| crystal | symmetry | case | theory | result |
|---|---|---|---|---|
| chalcopyrite CuAlSe2 | I-42d, No. 122 | - | AM05 | energy of formation -0.5 eV per atom |
| Co3RuAg6Cu6 | Pm | +1% uniaxial strain along [100] | HISS | calculated band gap 0.0 eV |